Simulation summary

## orthorhombic MgZrN2 (magnesium zirconium nitride) (Pnma), (001) surface, 11.1 Å film
TM results
electron affinity χ: 2.06 eV

## trigonal In4P3As (P3m1), (11-20) surface, 10.5 Å film
SOGGA results
electron affinity χ: 4.01 eV